Computed values

Q: What does DD-PBE0 on HSE06 geometries give for Rh on Ga's site in wurtzite GaN (P63mc) (charge -1, spin 3/2, about C3v symmetry, nucleus: Ga with 4 N at 1.93 to 1.95 Å, 6.38 Å from the atom with the most spin, mean of 6 alike) (remark: the sign means little, as η is near 1)?
A: The ⁶⁹Ga quadrupole coupling constant is -3.86 MHz.